Calculated properties

* Cu2Sb-type manganese aluminum germanide, uniaxially strained by +2% along [001]: WC density of states within about 0.2 eV of the Fermi level 0.408 states/eV per atom, spin polarisation near the Fermi level 8.42 %, largest spin moment on one atom 2.151 μB; vs observed: unstrained MnAlGe (Cu2Sb type, P4/nmm): ordered moment 1.7 μB (for Mn, M(I) site)
* intermetallic Sr2Cu3Al in Cm: N12 density of states within about 0.2 eV of the Fermi level 0.598 states/eV per atom
* intermetallic AuSnBi in P3m1: DFT (LDA) density of states within about 0.2 eV of the Fermi level 0.453 states/eV per atom, mean Fermi velocity 11.05 10⁵ m/s
* CaGa6 in P4/mmm, on the lattice of SrGa6: HSEsol density of states within about 0.2 eV of the Fermi level 0.262 states/eV per atom
* intermetallic Ti3Co2Ag3 in P-62m: r²SCAN+rVV10 density of states within about 0.2 eV of the Fermi level 0.531 states/eV per atom
* Zr3FeRh2 in P4/mmm: DFT-PBEsol density of states within about 0.2 eV of the Fermi level 0.883 states/eV per atom, spin polarisation near the Fermi level 10.44 %, largest spin moment on one atom 1.024 μB
* molybdenum monoarsenide in P-6m2, uniaxially strained by -3% along [0001]: DFT-PBEsol density of states within about 0.2 eV of the Fermi level 0.509 states/eV per atom, mean Fermi velocity 4.971 10⁵ m/s, Drude plasma energy (mean over directions) 4.914 eV, Drude plasma energy (in the basal plane) 4.732 eV, Drude plasma energy (along c) 5.258 eV, resistivity times mean free path, ρλ (mean over directions) 11.84 10⁻¹⁶ Ω m²
* Pt3SeS3Te2 in P3m1, (0001) in-plane biaxial strain of -2.4%: r²SCAN+D3(BJ) density of states within about 0.2 eV of the Fermi level 0.224 states/eV per atom, energy relative to the unstrained cell 12.34 meV/atom, mean in-plane stress, positive in tension -3.990 GPa
* intermetallic NiAgIn4 in P4/mmm, pressure: 1.5 GPa: AM05 density of states within about 0.2 eV of the Fermi level 0.366 states/eV per atom
* intermetallic Au5Ag in Cmmm: DFT (r2SCAN) density of states within about 0.2 eV of the Fermi level 0.269 states/eV per atom
* Y2N (yttrium nitride) in R-3m: M11-L density of states within about 0.2 eV of the Fermi level 0.575 states/eV per atom, mean Fermi velocity 3.907 10⁵ m/s
* intermetallic Rh3PtGa2 in P2/m: DFT (LDA) density of states within about 0.2 eV of the Fermi level 0.708 states/eV per atom